According to r2SCAN molecular dynamics, the recoil ejection of F from the surface of fluorinated cubic bixbyite In2O3(111) with 3.4 bridging F/nm² (kick 50° from the outward normal at a random open azimuth to the outermost F, which has 2 F-In bonds to the surface, 1.78 nm² cell at 0 K, single trajectory after a 9.617 eV recoil) has a restoring force F acting on the recoiling F atom at 8.27 fs of 1.41 eV/Å, a restoring force F acting on the recoiling F atom at 16.97 fs of 2.26 eV/Å, a restoring force F acting on the recoiling F atom at 28.74 fs of 1.56 eV/Å, a restoring force F acting on the recoiling F atom at 41.97 fs of 0.69 eV/Å and a restoring force F acting on the recoiling F atom at 58.73 fs of 0.31 eV/Å.